DFT results

Task: estimate the r2SCAN meta-GGA result for a-Hf21.6Ti6.5Al6.2O65.6 (remark: a learned potential made the glass).
Answer: εs 20.5

Task: estimate the r2SCAN meta-GGA result for a-Al17.8Ta11Y6.8O64.4 (remark: a learned potential made the glass).
Answer: εs 14.7

Q: What does r2SCAN meta-GGA give for amorphous Si62Zn27P11 oxide (remark: a learned potential made the glass)?
A: The εs is 5.18.

Task: estimate the r2SCAN meta-GGA result for a-Hf24.3Ti5Zr4O66.7 (remark: a learned potential made the glass).
Answer: εs 20.8

Q: What does r2SCAN meta-GGA give for a-Zr21.5Ta10.1O68.4 (remark: a learned potential made the glass)?
A: The εs is 22.9.

Q: What does r2SCAN meta-GGA give for a-Hf35.7Al3.1O31.2N30 (remark: a learned potential made the glass)?
A: The εs is 24.0.

Task: estimate the r2SCAN meta-GGA result for a-La11.6Ti10.9Si6.7Hf6O64.7 (remark: a learned potential made the glass).
Answer: εs 20.8

Task: estimate the r2SCAN meta-GGA result for amorphous Al38Hf33Y29 oxide (remark: a learned potential made the glass).
Answer: εs 15.6

Task: estimate the r2SCAN meta-GGA result for a-GeAsSeS (atomic ratio Ge:As:Se:S = 31:22:21:26) (remark: a learned potential made the glass).
Answer: εs 11.9

Task: estimate the r2SCAN meta-GGA result for a-Al22.7Zr11La4.2O62.2 (remark: a learned potential made the glass).
Answer: εs 14.6

Q: What does r2SCAN meta-GGA give for a-In24.5Ge11.3Ga1.9O62.3 (remark: a learned potential made the glass)?
A: The εs is 14.4.

Q: What does r2SCAN meta-GGA give for a-SiB0.34C0.234N0.553 (2.808 g/cm3) (remark: a learned potential made the glass)?
A: The εs is 14.9.

Task: estimate the r2SCAN meta-GGA result for a-Si25.1Y9B3.4O50N12.5 (remark: a learned potential made the glass).
Answer: εs 8.10

Task: estimate the r2SCAN meta-GGA result for a-SiAsSe (atomic ratio Si:As:Se = 21:46:33) (remark: a learned potential made the glass).
Answer: εs 9.06

Q: What does r2SCAN meta-GGA give for amorphous Sn75Mg17Ga8 oxide (remark: a learned potential made the glass)?
A: The εs is 14.4.

Q: What does r2SCAN meta-GGA give for a-SiN:H (50 at.% Si, 10 at.% N and 40 at.% H, 1.798 g/cm3) (remark: a learned potential made the glass)?
A: The εs is 8.54.

Task: estimate the r2SCAN meta-GGA result for a-Al25.9Ta10.1O64 (remark: a learned potential made the glass).
Answer: εs 10.7

Task: estimate the r2SCAN meta-GGA result for a-Zr28.7Hf5Si1.8O51.6N12.9 (remark: a learned potential made the glass).
Answer: εs 24.3

Task: estimate the r2SCAN meta-GGA result for a-Al13.1Hf12.8Si9.6O64.5 (remark: a learned potential made the glass).
Answer: εs 10.3

Q: What does r2SCAN meta-GGA give for a-In15.1Sn13.1Mg6Zn5.6O60.3 (remark: a learned potential made the glass)?
A: The εs is 14.0.

Task: estimate the r2SCAN meta-GGA result for amorphous Ta78Ti17Hf5 oxide (remark: a learned potential made the glass).
Answer: εs 19.4

Task: estimate the r2SCAN meta-GGA result for a-Hf20.9Al12.4Si2.1O64.6 (remark: a learned potential made the glass).
Answer: εs 15.1

Q: What does r2SCAN meta-GGA give for amorphous In66Ga19Sn15 oxide (remark: a learned potential made the glass)?
A: The εs is 15.3.

Task: estimate the r2SCAN meta-GGA result for amorphous Y39Hf31Al30 oxide (remark: a learned potential made the glass).
Answer: εs 16.6